Simulation summary

Ta3Nb (Fm-3m); r²SCAN; N(E) within ~0.4 eV of EF: 1.284 states/eV per atom; mixing energy relative to Nb and Ta in the Im-3m structure: 5.675 meV per atom